DFT results

Within HSE06 ΔSCF on r²SCAN+rVV10 geometries, an I atom (bonded to Hf, and to Zr of the surface; I-Hf 2.95 Å, I-surface Zr 3.06 Å) of intact adsorbed HfI4 on clean monoclinic ZrO<sub>2</sub>(-111) surface (surface coverage 0.75 nm⁻²) (remark: not checked against measurements) is found to have an I 3d5/2 BE shift (reference: I attached to Hf in HfI<sub>4</sub> vapor) of -1.96 eV.